{"compound": "SFMO", "space_group": "C2/m, #12", "experiment": "Sr2FeMoO6 (perovskite, Fe/Mo ordered): saturation moment per atom 0.4 μB (approximate, low temperature, extrapolated to full Fe/Mo order, neutron powder diffraction)", "method": "r²SCAN+U", "net spin moment [Bohr magnetons per atom]": 0.4}
{"compound": "TbIrSi3 (terbium iridium silicide)", "space_group": "I4mm, #107", "method": "r2SCAN", "density of states at the Fermi level [per eV per atom]": 0.25}
{"compound": "CaAuAl", "space_group": "P4/nmm", "method": "r2SCAN", "C11 [GPa]": 110, "C12 [GPa]": 30.6, "C13 [GPa]": 53.2, "C33 [GPa]": 96.4, "C44 [GPa]": 36.6, "C66 [GPa]": 27.1}
{"compound": "RbK2AlSb2 (rubidium potassium aluminum antimonide)", "space_group": "Ibam, #72", "method": "r²SCAN+rVV10 shifted to the HSE06 gap", "calculated absorption edge offset above E_g [eV]": 0.32, "energy at which direct absorption first reaches 10 per micrometre [eV]": 1.96, "α_dir(589 nm) [per μm]": 14, "theoretical maximum power conversion efficiency of a 0.5 μm thick solar cell from direct absorption [%]": 23.3}